According to DFT (r2SCAN), a (100)-oriented quicklime surface has a VBM depth below vacuum of 4.25 eV. According to r2SCAN+rVV10, the (110) surface of K2Te3 (space group Cmc21) has a VBM depth below vacuum of 4.56 eV. At the DFT (r2SCAN) level, a (001)-oriented Cs2Pt3Se4 surface (space group Fmmm, no. 69) shows a VBM depth below vacuum of 3.50 eV. According to DFT (r2SCAN), the (110) surface of SrLaFeO4 (space group I4mm) has a VBM depth below vacuum of 4.68 eV. At the r2SCAN+D4 level, the (0001) surface of Ge4As2Te7 (space group R-3m) shows a VBM depth below vacuum of 4.43 eV. According to DFT (r2SCAN), a (100)-oriented CaSc2S4 surface (space group Pnma, no. 62) has a VBM depth below vacuum of 5.43 eV. According to r2SCAN+rVV10, a (100)-oriented orthorhombic perovskite barium hafnium sulfide surface has a VBM depth below vacuum of 6.15 eV. According to DFT (r2SCAN), the (100) surface of Co2SiO4 (space group Pnma) has a VBM depth below vacuum of 4.72 eV. According to r2SCAN+rVV10, a (11-20)-oriented CdGa4As4S surface (space group R3m, no. 160) has a VBM depth below vacuum of 5.35 eV. According to r2SCAN+rVV10, a (100)-oriented CdBe2Se3 surface (space group Fdd2, no. 43) has a VBM depth below vacuum of 6.15 eV. At the r2SCAN+rVV10 level, a (010)-oriented ZrGeTe4 surface (space group Cmc21, no. 36) shows a VBM depth below vacuum of 4.89 eV. According to DFT (r2SCAN), the (410) surface of CaFe2O4 (space group Pnma) has a VBM depth below vacuum of 4.17 eV.